According to DFT-PBE, PbSeO4 (C2/c) has a hole mass (harmonic mean over directions) of 0.642 m_e.

According to DFT-PBEsol, InAl5P6 (P3m1) has a hole mass (harmonic mean over directions) of 0.387 m_e, a shear modulus (Hill average) of 41.56 GPa, a Young's modulus (Hill average) of 106.8 GPa, an elastic constant C11 of 143.6 GPa and an elastic constant C12 of 58.65 GPa.

At the AM05 level, cubic LaSnScTiO₆ (No. 216) shows a hole mass (harmonic mean over directions) of 0.891 m_e.

At the PBE+D3(BJ) level, ScB5N6 (Amm2) (remark: doubtful) shows a hole mass (harmonic mean over directions) of 1.310 m_e.

According to DFT (LDA), orthorhombic K₂Se₃ (No. 36) ((010) biaxial strain, ε∥ = -3%, ε⊥ = 0) has a hole mass (harmonic mean over directions) of 0.508 m_e, an energy relative to the unstrained cell of 11.60 meV/atom and a mean in-plane stress, positive in tension of -2.441 GPa.

At the DFT-PBEsol level, rhombohedral MgScGaO₄ (No. 160) (+1.6% isotropic strain within the (0001) plane) shows a hole mass (harmonic mean over directions) of 1.401 m_e, an energy relative to the unstrained cell of 4.831 meV/atom and a mean in-plane stress, positive in tension of 4.288 GPa.

According to DFT-PBEsol, monoclinic Y₂GeSiO₇ (No. 8) has a hole mass (harmonic mean over directions) of 2.886 m_e.

According to DFT-r2SCAN, monoclinic HfZrO₄ (No. 7) (remark: doubtful) has a hole mass (harmonic mean over directions) of 2.553 m_e.